Computed values

formula	space group	functional	result
Sr2Zn2Ga	C2/c	r²SCAN	worst-axis ρ0λ 40.8 ×10⁻¹⁶ Ω m²
ZnScY2N	P4/mmm, no. 123	r²SCAN	worst-axis ρ0λ 28.2 ×10⁻¹⁶ Ω m²
Mn3Mo3B8	Pmm2, no. 25	r²SCAN	worst-axis ρ0λ 78.8 ×10⁻¹⁶ Ω m²
AlGa2Pd4Mg	R-3m, no. 166	r²SCAN	worst-axis ρ0λ 13.9 ×10⁻¹⁶ Ω m²
Ba2Pd3Zn	Pmm2	r²SCAN	worst-axis ρ0λ 45.8 ×10⁻¹⁶ Ω m²
Sn3Pt4PdLa2	P-4m2, no. 115	r²SCAN	worst-axis ρ0λ 45.1 ×10⁻¹⁶ Ω m²
Y6PdTe2	P-62m	r2SCAN+rVV10	worst-axis ρ0λ 69.6 ×10⁻¹⁶ Ω m²; spin polarisation of the current 31 %
Zn3Ca	Cmcm, no. 63	r²SCAN	worst-axis ρ0λ 15.4 ×10⁻¹⁶ Ω m²
ZnAu3Ba8	R-3m, no. 166	r2SCAN+rVV10	worst-axis ρ0λ 34.6 ×10⁻¹⁶ Ω m²; spin polarisation of the current 4 %
Y2MnFe	R3m	r2SCAN+rVV10	worst-axis ρ0λ 66.5 ×10⁻¹⁶ Ω m²; spin polarisation of the current 13 %
Mo6Nb2Ti	P-1, no. 2	r²SCAN	worst-axis ρ0λ 11.5 ×10⁻¹⁶ Ω m²
AlRuY	Pnma, no. 62	r²SCAN	worst-axis ρ0λ 22.2 ×10⁻¹⁶ Ω m²
FeZrHf	C2/m, no. 12	r²SCAN	worst-axis ρ0λ 38.4 ×10⁻¹⁶ Ω m²
Sr2PtCu3Ge4	P-4m2	r²SCAN	worst-axis ρ0λ 29.2 ×10⁻¹⁶ Ω m²
In3Cu2La3	P-62m, no. 189	r²SCAN	worst-axis ρ0λ 36.8 ×10⁻¹⁶ Ω m²
Bi4Zn2Sr3	C2/m, no. 12	r2SCAN+rVV10	worst-axis ρ0λ 233 ×10⁻¹⁶ Ω m²
AuZr2HfN	P4/mmm, no. 123	r²SCAN	worst-axis ρ0λ 15.7 ×10⁻¹⁶ Ω m²
UCrOSe2	C2/m, no. 12	r²SCAN	worst-axis ρ0λ 137 ×10⁻¹⁶ Ω m²; spin polarisation of the current 100 %
Al8Si	I4/mmm	r²SCAN	worst-axis ρ0λ 6.31 ×10⁻¹⁶ Ω m²
Zn6Ag5Pd	Immm, no. 71	r²SCAN	worst-axis ρ0λ 10.2 ×10⁻¹⁶ Ω m²
Sn5In2Ba2	P4/mmm, no. 123	r²SCAN	worst-axis ρ0λ 21.9 ×10⁻¹⁶ Ω m²
Pd3B	Imm2, no. 44	r²SCAN	worst-axis ρ0λ 15.0 ×10⁻¹⁶ Ω m²
CrSc2Si2	C2/m, no. 12	r²SCAN	worst-axis ρ0λ 61.8 ×10⁻¹⁶ Ω m²
BiPd14Mn	P4/mmm, no. 123	r²SCAN	worst-axis ρ0λ 13.4 ×10⁻¹⁶ Ω m²; spin polarisation of the current 3 %
Cu3Pt4Ir	I4/mmm, no. 139	r²SCAN	worst-axis ρ0λ 20.6 ×10⁻¹⁶ Ω m²
YSc2Rh4Zn	R-3m	r²SCAN	worst-axis ρ0λ 17.9 ×10⁻¹⁶ Ω m²
CrFe2Pd6	Fmmm	r²SCAN	worst-axis ρ0λ 12.6 ×10⁻¹⁶ Ω m²; spin polarisation of the current 51 %
Al4Ni15Mn	P4/mmm, no. 123	r²SCAN	worst-axis ρ0λ 22.2 ×10⁻¹⁶ Ω m²; spin polarisation of the current 10 %
AuAgCaSr	Amm2, no. 38	r²SCAN	worst-axis ρ0λ 20.3 ×10⁻¹⁶ Ω m²
PtY6P2Se3	C2/m, no. 12	r²SCAN	worst-axis ρ0λ 39.8 ×10⁻¹⁶ Ω m²
CuMnTe4	P2/m	r2SCAN+rVV10	worst-axis ρ0λ 26.2 ×10⁻¹⁶ Ω m²; spin polarisation of the current 63 %
SnPdTe3	P2_1/m, no. 11	r2SCAN+rVV10	worst-axis ρ0λ 38.5 ×10⁻¹⁶ Ω m²